Computed values

## RaCuMn2O6 [Cm]
r2SCAN results
ΔE_f: -2.01 eV atom⁻¹

## K₃Bi₂Br₉ [R32]
r²SCAN+rVV10 results
theoretical direct band gap: 3.85 eV

## KTlCr₂Se₄ [P2/m]
r²SCAN fit to orders results
width of the magnon spectrum from mapping the energies of magnetic orders onto a spin model: 83 meV
Curie–Weiss temperature Θ_CW from exchange parameters fitted to magnetic orderings: 319 K

## CaPb₂OsO₆ [P2₁/c]
r2SCAN results
volume per atom: 13.9 Å³/atom

## SrAcCuH₆ [C2]
r²SCANh results
ΔE_f: -0.44 eV atom⁻¹

## MnOs₃ [P6₃/mmc]
r2SCAN results
volume per atom: 13.9 Å³/atom

## LiPtIn [Fdd2]
r2SCAN results
net magnetic moment μ: 0.00 Bohr magnetons per atom

## NaLuO₂ [R3̄m]
r2SCAN results
density: 7.31 g/cm^3
formation energy with respect to competing phases: -141 meV per atom
E_coh: 5.83 eV atom⁻¹